Computed values

Within r²SCAN, EuAuIn2 [Cmcm] is found to have an imaginary part of the dielectric constant due to interband transitions at 0.5 eV of 47, an imaginary part of the dielectric constant due to interband transitions at 0.75 eV of 45, an imaginary part of the dielectric constant due to interband transitions at 1 eV of 38, an imaginary part of the dielectric constant due to interband transitions at 1.25 eV of 28, an imaginary part of the dielectric constant due to interband transitions at 1.5 eV of 24 and an imaginary part of the dielectric constant due to interband transitions at 2 eV of 22.
Within r²SCAN, RhYGe$_3$ [I4mm] is found to have an imaginary part of the dielectric constant due to interband transitions at 3 eV of 19 and an imaginary part of the dielectric constant due to interband transitions at 5 eV of 9.6.
Within r²SCAN, Mg4Zn3Sn [P4/mmm] is found to have an imaginary part of the dielectric constant due to interband transitions at 0.5 eV of 83, an imaginary part of the dielectric constant due to interband transitions at 0.75 eV of 48, an imaginary part of the dielectric constant due to interband transitions at 1 eV of 29, an imaginary part of the dielectric constant due to interband transitions at 1.25 eV of 17, an imaginary part of the dielectric constant due to interband transitions at 1.5 eV of 31 and an imaginary part of the dielectric constant due to interband transitions at 2 eV of 20.
Within r²SCAN, Ir$_2$Sr [Fd$\bar{3}$m] is found to have an imaginary part of the dielectric constant due to interband transitions at 3 eV of 11 and an imaginary part of the dielectric constant due to interband transitions at 5 eV of 7.1.
Y2Ni4AsP3 [P-4m2] was studied in r²SCAN, where its imaginary part of the dielectric constant due to interband transitions at 3 eV equals 13 and its imaginary part of the dielectric constant due to interband transitions at 5 eV equals 9.9.
TlHg$_2$Br [Cmcm] was studied in r2SCAN+rVV10, where its imaginary part of the dielectric constant due to interband transitions at 0.5 eV equals 0.52, its imaginary part of the dielectric constant due to interband transitions at 0.75 eV equals 0.43, its imaginary part of the dielectric constant due to interband transitions at 1 eV equals 0.22, its imaginary part of the dielectric constant due to interband transitions at 1.25 eV equals 0.11, its imaginary part of the dielectric constant due to interband transitions at 1.5 eV equals 1.3 and its imaginary part of the dielectric constant due to interband transitions at 2 eV equals 5.2.
Within r²SCAN, Ca4MgGa [C2/c] is found to have an imaginary part of the dielectric constant due to interband transitions at 0.5 eV of 75, an imaginary part of the dielectric constant due to interband transitions at 0.75 eV of 50, an imaginary part of the dielectric constant due to interband transitions at 1 eV of 29, an imaginary part of the dielectric constant due to interband transitions at 1.25 eV of 17, an imaginary part of the dielectric constant due to interband transitions at 1.5 eV of 11 and an imaginary part of the dielectric constant due to interband transitions at 2 eV of 6.5.
Sc$_{10}$Ge$_4$N$_3$ [I4/mmm] was studied in r²SCAN, where its imaginary part of the dielectric constant due to interband transitions at 0.5 eV equals 35, its imaginary part of the dielectric constant due to interband transitions at 0.75 eV equals 20, its imaginary part of the dielectric constant due to interband transitions at 1 eV equals 24, its imaginary part of the dielectric constant due to interband transitions at 1.25 eV equals 25, its imaginary part of the dielectric constant due to interband transitions at 1.5 eV equals 14 and its imaginary part of the dielectric constant due to interband transitions at 2 eV equals 11.